r2SCAN predicts that SnAl$_2$Au$_2$ [P6$_3$/mmc] has a real part of the dielectric function at 633 nm of -5.2 and an imaginary part of the relative permittivity at 633 nm of 30.

r2SCAN predicts that LiPdH [P4/mmm] has a principal component of the electric field gradient at the lithium site of -0.08 ×10²¹ V/m², a Li quadrupolar asymmetry parameter η$_Q$ of 0.00, a Li quadrupolar coupling constant C$_Q$ (absolute value) of 0.076 MHz, a highest-frequency Li NQR line of 0.038 MHz, a principal component of the electric field gradient at the palladium site of 12.1 ×10²¹ V/m² and a Pd quadrupolar asymmetry parameter η$_Q$ of 0.00.

r²SCAN+U gives FeRuO4 [P21/c] an effective mass of holes at 10° to the a-axis of 0.84 mₑ, a b-axis hole mass m$_h$,b of 1.2 mₑ and a hole effective mass at 10° from the normal to the ab plane of 1.8 mₑ.

r2SCAN predicts that Zn$_9$Ni$_3$Sr [C2/m] has an elastic shear modulus of 35.1 GPa, a Young's modulus (Y) of 94.1 GPa, a Poisson's ratio ν of 0.34, a density of 7.44 g cm⁻³, a bulk modulus −V(∂P/∂V) of 96.8 GPa and a universal anisotropy of 1.6.

r²SCAN + SOC gives CsNbSBr4 [C2] a SOC-corrected r2SCAN band gap of 1.93 eV.

r2SCAN predicts that ordered Hf$_{0.9375}$Zr$_{0.0625}$ [P-6m2] has an imaginary part of the dielectric constant due to interband transitions at 3 eV of 18 and an imaginary part of the dielectric constant due to interband transitions at 5 eV of 6.4.

r2SCAN predicts that YFe10Si2 [Immm] has a density of electronic states at ε$_F$ of 0.59 per eV per atom.

r²SCAN+U gives NpNiLi$_2$O$_6$ [P1] an occupation n_2p per O atom of 4.7 and an occupied O 2p band center relative to the valence band maximum of -2.62 eV.